Calculated properties

| crystal | symmetry | method | bulk modulus [GPa] |
|---|---|---|---|
| Sr4Mg2Sb3As | Cm | PET-OMat-S (machine-learned potential) | 34 |